With r²SCAN with a full core hole, we obtain for an O atom (neighbours Ga at 1.94 Å (which has 4 O), Zn at 1.96 Å (4 O), Zn at 1.97 Å (4 O), Zn at 2.01 Å (3 O); 2.57 Å from the defect) at an O vacancy (charge +2; the missing O was bonded to 4 Zn; nearest metals Zn at 2.4 Å, Zn at 2.8 Å, Zn at 3.0 Å, Zn at 3.1 Å and Ga at 3.6 Å) in non-crystalline In–Ga–Zn oxide with [In]:[Ga]:[Zn] = 1:3:6 (broadening = 1 eV, energy calibrated to expt. ZnO peak) (remark: such values missed their lab check; a learned potential made the glass; includes a lasting rearrangement of the glass) an oxygen K-edge XAS onset (0.25 Mb cross-section threshold) of 532.54 eV, a center of gravity of the O K-edge absorption from 528 to 548 eV of 538.69 eV, an energy position of peak 1 of 4 in the O K-edge X-ray absorption near-edge structure of 533.9 eV, an absorption peak position E_peak at the O K edge (peak 2 of 4) of 535.6 eV, an energy of the 3rd of 4 peaks in the O K-edge XAS spectrum of 537.3 eV and a position of the 4th of 4 absorption peaks at the O K edge of 544.0 eV.

With PBEsol ΔSCF on r²SCAN geometries, we obtain for Ca on Al's site next to a vacancy of N in wurtzite AlN (P63mc) (charge 0, atom: Ca with 4 N at 2.20 to 2.89 Å, part of the defect) (remark: such values missed their lab check, which had only other elements) a Ca 2p core-level binding energy shift relative to substitutional Ca on the Al site in charge state -1 of 0.97 eV.

With PBE0-D3(BJ)/SMD//B3LYP-D4, we obtain for the combined attack of HF and H3O⁺ on a Si(OSiH3)(OH)2-OH cluster representing SiO2 with Si–O bond rupture in aqueous medium (associative route in 1 M pre-associated etchant with 3 extra explicit solvent waters) (remark: this method missed its lab check) a complexation free energy at 25 °C (reactant complex minus separated reactants) of 20.2 kJ mol⁻¹.

With RPBE//r²SCAN+rVV10, we obtain for the reaction Cr(acac)2* + F* → Cr vacancy + CrF(acac)2(g) at a top Cr atom (originally bonded to 5 F) on CrF3(01-12) at its fivefold site (1.27 nm² cell) (remark: not checked against measurements; a state may be metastable; crowded by its periodic images; includes a rearrangement of the surface) a desorption energy (E_des) of the etch product of 1.41 eV.

With PBEsol + SOC + Landauer transport, we obtain for the H-decorated Σ5 (210)[001] symmetric tilt grain boundary in bcc W (interstitial solute, areal density 1.11 nm⁻²) (remark: the same calculation in r2SCAN missed its lab check on pure metals' clean boundaries; may not be converged) an additional specific resistance due to the solute of 0.010 fΩ m², an ASR (area-specific resistance) of 1.60 fΩ m², a mean reflection coefficient for electrons of 55.9 % and a ballistic Landauer conductance per unit area of 0.3491 ×10¹⁵ S/m².

With r²SCAN+rVV10//rev-vdW-DF2, we obtain for CHCHCH* → C2H2* + CH* on Pt(111) (remark: not checked against measurements) a reaction energy for separately adsorbed reactants and products of -0.55 eV.

With r²SCAN+rVV10, we obtain for a wurtzite-phase Al0.67Sc0.33N(0001) layer between two molybdenum (110) contacts held at the same potential (8 cation planes thick, ordered alloy with zigzag chains of the rarer cation, bcc Mo strained to fit the film, abrupt single-domain model, with 1/3 N removed for each outermost cation at its top interface, polarized toward the top interface, planes counted from the interface that the polarization points away from) (remark: not checked against measurements) an out-of-plane polar shift between the cation and anion sublattices at cation layer 1 of 0.53 Å, an out-of-plane polar shift between the cation and anion sublattices at cation layer 2 of 0.50 Å, an out-of-plane polar shift between the cation and anion sublattices at cation layer 3 of 0.51 Å, an out-of-plane polar shift between the cation and anion sublattices at cation layer 4 of 0.51 Å, an out-of-plane polar shift between the cation and anion sublattices at cation layer 5 of 0.51 Å and an out-of-plane polar shift between the cation and anion sublattices at cation layer 6 of 0.51 Å.

Calculations on a Si vacancy with added 3 H near the interface of SiO2 on the polar faces of 4H-SiC (0.7 Å into the 4H-SiC from interface 1, the Si face, (0001), of 4H-SiC against SiO2) with TASK (remark: one site in one model; shallow levels aren't counted) yield a stable charge state in the p-type limit (E_F at the top of the 4H-SiC valence band) of 0.00 e and a q(E_F = E_C), 4H-SiC of -1 e.

With PBEsol on r²SCAN geometries, we obtain for one Sc atom incorporated in the a-SiC:H network with 42% H (Fermi energy at midgap) (remark: not checked against measurements; the glass is a bond-switching model; no lower charge was tried; charge or spin leaves the guest in some cells) a thermodynamically stable charge state of 0.00 e.

With a mean-field microkinetic model on rev-vdW-DF2 (worse than guessing on published processes), we obtain for thermal ALD of Mo on Mo(321) from MoOCl4, then Al(CH3)3 (doses: 10 Pa for 2 s then 100 Pa for 10 s, with 5 s purges) (remark: this model missed its lab check; the window may not be saturated; every site acts as a step edge in the model; saturation is unsure, as dense layers rebuild the surface; rests on which adsorbates are assumed to crowd each other; the precursor may go on decomposing, so the real window may end far lower; the film may be impure; by-products leave only because the model's crowding weakens their binding; near this end, a gap in growth may be false, as a full layer can jam in the model) a top of the ALD temperature window over a 50 to 400 °C sweep of 375 °C.

Calculations on the W–vacancy complex (W_Hf–V_O) in ordered Hf0.5Zr0.5O2 (Pc) (polar orthorhombic phase, Hf and Zr in alternate (001) planes, charge -2, on the O site with 2 Zr at 2.04 to 2.16 Å and 1 Hf at 2.13 Å, atom: O with 1 W at 2.04 Å, 1 Zr at 2.10 Å and 1 Hf at 2.13 Å, 2.0 Å from the defect) with r²SCAN ΔSCF (remark: such values missed their lab check) yield a ΔE_B(O 1s) relative to the same site in the perfect lattice of -0.41 eV, an O 1s XPS chemical shift vs. the mean of all oxygen sites in the defect-free crystal of -0.63 eV, an initial-state O 1s binding-energy shift with respect to the corresponding site in the pristine crystal of -0.18 eV and a screening contribution to the O 1s binding-energy shift with respect to the corresponding site in the pristine crystal of -0.23 eV.

Calculations on As on S's site in galena (PbS) (Fm-3m) with r²SCAN+rVV10 with HSE06 band edges + a hydrogenic model with r²SCAN's band mass (remark: spin-orbit coupling matters here, and is left out; this method missed its lab check) yield a (-/0) thermodynamic transition level above the valence band edge of 0.00 eV and a (-/0) thermodynamic transition level below the conduction band edge of 0.80 eV.

With rev-vdW-DF2, we obtain for Mg_4 cluster on the bare buckled-dimer Ge(100) surface in its p(2×2) cell (most stable configuration found, no reaction with the surface) (remark: the same calculation in r2SCAN+rVV10 missed its lab check; an atom lies within the surface; the flat form isn't level) an E_b/n relative to isolated adatoms (positive = attractive) of 0.06 eV, an energy per atom relative to the bulk metal of -0.19 eV, an average energy per atom needed to remove all atoms of the cluster from the surface to vacuum as free atoms of 1.57 eV and a fragmentation energy into adsorbed clusters of 2 and 2 atoms of 0.07 eV.

With r²SCAN, we obtain for a Zn atom (bonded to 4 O; 3.15 Å from the defect) at an O vacancy holding one H (charge -1; as H on metal; the missing O was bonded to 4 In; nearest metals In at 1.7 Å, In at 1.8 Å, In at 2.2 Å, In at 2.4 Å and Zn at 3.2 Å) in non-crystalline In–Ga–Zn oxide with [In]:[Ga]:[Zn] = 5:1:3 (remark: not checked against measurements; a learned potential made the glass; it may ionize in a larger cell; metals trap two of the electrons, and in HSE06 such forms are almost never as stable as charge +1; without the cell's charged background, about 0.2 eV higher per unit of positive charge; with the core hole its sign may differ) an initial-state contribution to the Zn 1s binding energy shift from the average over Zn atoms in the defect-free film of -0.13 eV and a Zn 1s binding energy shift without final-state effects, relative to the same atom in the absence of the defect of 0.00 eV.

With r²SCAN, we obtain for an O atom (bonded to 2 Ga and 1 Zn; 3.75 Å from the defect) at an O vacancy (charge +2; the missing O was bonded to 1 Ga and 2 Zn; nearest metals Zn at 2.5 Å, Zn at 2.5 Å, Ga at 2.8 Å, Ga at 3.1 Å and Ga at 3.4 Å) in amorphous Ga-Zn oxide (Ga:Zn = 1:1) (remark: such values missed their lab check; a learned potential made the glass; includes a lasting rearrangement of the glass) a ¹⁷O quadrupole coupling C_Q (eQV_zz/h) of 6.10 MHz and an EFG tensor asymmetry of 0.49.

With r²SCAN, we obtain for the antipolar Pbca phase of HfO2 with Si and Ti substituted on 3.12% and 3.12% of the cation sites, respectively (no applied stress, one SQS realization with cell contents Hf30SiTiO64) (remark: not checked against measurements) a ΔE vs. Pca2_1 of 1.1 meV per formula unit.

With r²SCAN+rVV10, we obtain for the ligand transfer F* + Zn(C2H5)2 → C2H5* + ZnF(C2H5), which hands C2H5 to a top Al atom (originally bonded to 6 F) on α-AlF3(01-12) at its sixfold site (1.92 nm² cell) (remark: not checked against measurements) a binding energy of the reactant on the surface before reaction (negative if bound) of -1.32 eV and an overall reaction energy, separated reactants to separated products of 0.88 eV.

Calculations on the second transition state in the aqueous cleavage of the Si-N bond of Si(NH2)3-NH2 (a cluster model of silicon nitride) by water (6 further explicit waters, in pure water, associative path; at this point: Si-N breaks) with B3LYP-D4/C-PCM yield a distance between the central Si and the leaving N of 2.624 Å and an imaginary frequency magnitude of 92 cm^-1.

Calculations on the reactant complex of the gas-phase abstraction Ti(N(CH3)2)2Cl2 + SiH3 → Ti(N(CH3)2)2Cl + SiH3Cl (2S+1 = 2) with ωB97X-D3(BJ) yield a d(Ti–Cl) for the bond broken by the reaction of 2.26 Å, a Mayer bond order of the reaction's scissile Ti–Cl bond of 1.02, a Si–Cl distance (bond formed in the reaction) of 3.25 Å and a Mayer bond index of the Si-Cl bond that the reaction creates of 0.04.

With HSE06-D3(BJ)//r²SCAN+rVV10, we obtain for the reaction CH3* + H* → CH4(g) (recombinative desorption) at two top atoms that face each other across a trough (In-CH3 and N-H) on otherwise clean (10-10)-oriented InN surface (cell cross-section 1.61 nm² parallel to the surface) (remark: r2SCAN+rVV10 missed its lab check on barriers) an E_act of 1.73 eV and a reverse activation energy from the adsorbed products of 0.71 eV.

Calculations on P bound to the C vacancy in TiC (Fm-3m) with r²SCAN+rVV10 on rescaled r²SCAN geometries (remark: not checked against measurements; the lowest interstitial has a host atom off its site, which may take a high barrier to reach; in the undisturbed crystal it would dissolve less, bind to vacancies more strongly and perhaps move faster) yield a log₁₀(N_vac/N_host) for a trapped P fraction of 0.5 at T = 100 °C of -54.3, a log₁₀(N_vac/N_host) for a trapped P fraction of 0.5 at T = 400 °C of -29.6 and a log₁₀(N_vac/N_host) for a trapped P fraction of 0.5 at T = 800 °C of -18.1.

Calculations on Pca2₁ HfO2 with 12.5% La on cation sites and compensating vacancies on 3.12% of O sites, dopants filling adjacent cation planes perpendicular to the b axis in turn (zero stress, Hf28La4O62 supercell, lowest-energy unconstrained polarization switching path found for 32 formula units) with HSE06 on r²SCAN+rVV10 geometries (remark: not checked against measurements) yield an activation barrier for ferroelectric switching of 54.9 meV per formula unit.

Calculations on bromine-modified α-Al2O3(1-102) (6.6 O/nm² of the bare surface replaced, each by 2 Br) (simulation cell with a 1.22 nm² cross-section parallel to the surface) with r²SCAN+rVV10 (remark: a rebuilt layer, which a real surface needn't reach) yield a valence band edge of the top half of the slab, referenced to the vacuum level of -7.13 eV and a lowest empty level of the top half of the slab, measured from vacuum of -2.97 eV.

With G0W0@ωB97X-D3(BJ)//ωB97X-D3(BJ), we obtain for gaseous Pd(hfac) (name: (hexafluoroacetylacetonato)palladium) (remark: not checked against measurements) a binding energy of occupied level 1 counted down from the HOMO, degenerate levels counted once of 9.5 eV, a binding energy of occupied level 2 counted down from the HOMO, degenerate levels counted once of 9.5 eV, a binding energy of occupied level 3 counted down from the HOMO, degenerate levels counted once of 9.8 eV, a binding energy of occupied level 4 counted down from the HOMO, degenerate levels counted once of 10.3 eV, a binding energy of occupied level 5 counted down from the HOMO, degenerate levels counted once of 10.6 eV and a binding energy of occupied level 6 counted down from the HOMO, degenerate levels counted once of 10.7 eV.